First-principles data

formula	symmetry	theory	superconducting temperature by anisotropic Eliashberg theory [K]
Li3Sc3Ge2As	No. 189	anisotropic Eliashberg theory in PBEsol	6.3